Calculated properties

1. ordered AgAlS₀.₅Te₁.₅ (C2): HSE06 bulk modulus B 48 GPa
2. Mn6 Si1 V5 (Cmmm): PBEsol bulk modulus B 260 GPa